Task: estimate the r2SCAN result for MgRh6As4 (magnesium rhodium arsenide) (space group P-6m2).
Answer: mean interband contribution to Im ε between 800 and 2500 nm 29.7, average C_abs/V of a small sphere in water (λ = 700–1350 nm) 5.5 μm² per μm³ and average C_abs/V of a small sphere in water (λ = 400–700 nm) 12.6 μm² per μm³

Task: estimate the r2SCAN result for Zn3Al2Te6 (zinc aluminum telluride) (space group R3).
Answer: theoretical band-gap energy 2.1 eV

Task: estimate the r2SCAN result for the (0001) surface of Au5Sn4Sb (gold tin antimonide) (space group R-3m).
Answer: surface energy σ 0.6 J m⁻²

Task: estimate the r²SCAN+U result for LaCrO4Cl (space group P21/c).
Answer: bulk modulus K 46 GPa

Task: estimate the r²SCAN+rVV10 result for Zn4Se3S (space group R3m).
Answer: LTC in the direction of easiest heat flow at 300 K from the phonon Boltzmann equation at the r2SCAN level 16.67 W/(m K)

Task: estimate the r²SCAN+rVV10 result for Ba3ZnO4 (space group Pnma).
Answer: G-modulus 21 GPa and E 57 GPa

Task: estimate the r2SCAN result for Ba5AlI4 (barium aluminum iodide) (space group I4/m).
Answer: E_f -1.3 eV atom⁻¹

Q: What does r²SCAN+rVV10 give for Bi3SbSe6 (space group P21/m)?
A: The volume per atom is 28 Å³/atom.

Task: estimate the r2SCAN result for La4AgTe3 (lanthanum silver telluride) (space group P2/c).
Answer: phonon mean-free-path at a normalised accumulated thermal conductivity of 0.5 at 300 K (Peierls–Boltzmann equation, r²SCAN) 29.8 nm and r2SCAN BTE 4ph share of heat-carrying phonon scattering at T = 300 K 13.5 %

Task: estimate the r²SCAN+rVV10 result for GaSi2As (space group I-42d).
Answer: phononic thermal conductivity κph parallel to the crystallographic a axis at 300 K from the BTE at the r2SCAN level 80.33 W/(m K), b-axis lattice thermal conductivity at 300 K from the Boltzmann transport equation with r2SCAN 80.33 W/(m K), c-axis lattice thermal conductivity at 300 K from the Boltzmann transport equation with r2SCAN 66.34 W/(m K), phonon mean-free-path at a normalised accumulated thermal conductivity of 0.5 at 300 K (Peierls–Boltzmann equation, r²SCAN) 452.2 nm, direction-averaged phonon thermal conductivity of the isotopically pure crystal at 300 K from the Boltzmann transport equation with r2SCAN 80.91 W/(m K) and r2SCAN BTE 4ph share of heat-carrying phonon scattering at T = 300 K 14.8 %

Q: What does r²SCAN+U give for MgV2O5 (space group Cmcm)?
A: The minimum optical vibrational frequency is 99 1/cm.

Q: What does anisotropic Eliashberg theory in r²SCAN give for Zr2Ni2Pd (space group P4/mbm)?
A: The Tc (anisotropic Eliashberg, r2SCAN, any SOC correction included) is 0.4 K.